First-principles data

C₂₆H₂₄Br₂CoN₄O₈ [P1̄] | r2SCAN+rVV10 | electrons per atom (filled shells, N 2p) 3.7 | band centre from the valence band top (filled shells, N 2p) -5.93 eV | electrons per atom (filled shells, H 1s) 0.6 | band centre from the valence band top (filled shells, H 1s) -7.22 eV | electrons per atom (filled shells, Co 3d) 7.2 | band centre from the valence band top (filled shells, Co 3d) -1.77 eV
LaMg2AuGa [I4mm] | r2SCAN | electrons per atom (filled shells, Ga 4s) 1.4 | band centre from the Fermi level (filled shells, Ga 4s) -6.10 eV | electrons per atom (filled shells, Ga 4p) 3.1 | band centre from the Fermi level (filled shells, Ga 4p) -1.63 eV